Simulation summary

Sr2Zn7Al (P-4m2), neutral Zn vacancy (site 4 of 5), 30-atom cell, from the pure elements by HSE06 (remark: doubtful: it includes the strain energy of another functional's geometry) -> E_form 1.0 eV
Ga₅AlSn (No. 123), Hᵢ⁰ center, 28-atom supercell, referenced to the pure elements by PBEsol -> E_form 1.1 eV
In₃P₂As (No. 6), In_As⁰ center (site 2 of 2), 24-atom supercell, referenced to the pure elements by MS1 (remark: doubtful: it includes the strain energy of another functional's geometry) -> E_form 2.2 eV
PbPdO₂ (No. 74), V_Pb⁰ center, 32-atom supercell, referenced to the pure elements by TM (remark: doubtful: it includes the strain energy of another functional's geometry) -> E_form 3.5 eV
BaSi2-type SrGe₂, V_Ge⁰ center (site 1 of 3), 24-atom simulation cell, Ge-rich chemical potentials by r2SCAN (remark: doubtful: the cells may be in different spin or electronic states, so their differences needn't come from the stated change) -> E_form 1.5 eV
Ti₁₂InSn₃ (No. 47), V_Ti⁰ center (site 4 of 5), 32-atom supercell, referenced to the pure elements by WC (remark: doubtful: it includes the strain energy of another functional's geometry) -> E_form 1.9 eV
Y₃IrNi₂Al₃ (No. 157), V_Al⁰ center, 27-atom supercell, referenced to the pure elements by r2SCAN -> E_form 2.1 eV
ordered Ga₀.₂₅Al₀.₇₅Sb (No. 38), V_Sb⁰ center (next to 2 Al and 2 Ga), 32-atom supercell, referenced to the pure elements by r2SCAN -> E_form 3.7 eV
Si₂CGe (No. 25), V_Ge⁰ center (site 3 of 3), 48-atom supercell, referenced to the pure elements by r2SCAN -> E_form 0.3 eV
ScPd14Ag (P4/mmm), neutral Pd vacancy (site 4 of 5), 32-atom cell, from the pure elements by r2SCAN -> E_form 1.2 eV
BaCu₂GeS₃Se (No. 1), V_S⁰ center (site 3 of 3), 32-atom supercell, referenced to the pure elements by HSE06 (remark: doubtful: it includes the strain energy of another functional's geometry) -> E_form 1.7 eV
Cs₂HfBrI₅ (No. 107), Hfᵢ⁰ center, 36-atom supercell, referenced to the pure elements by HSE06 (remark: doubtful: it includes the strain energy of another functional's geometry) -> E_form 3.7 eV
NbZn2Ga (P4/mmm), neutral Zn-on-Nb antisite, 32-atom cell, from the pure elements by r2SCAN+SOC -> E_form 2.6 eV
SrCaNiZn (No. 160), Zn_Ni⁰ center, 28-atom supercell, referenced to the pure elements by r2SCAN -> E_form 0.0 eV
SrHfIr₂Al (No. 119), V_Ir⁰ center, 25-atom supercell, referenced to the pure elements by LDA (remark: doubtful: it includes the strain energy of another functional's geometry) -> E_form 2.8 eV
SrSnP₂O₈ (No. 147), V_O⁰ center (2-fold site), 36-atom supercell, referenced to the pure elements by HSE06 (remark: doubtful: it includes the strain energy of another functional's geometry) -> E_form 3.9 eV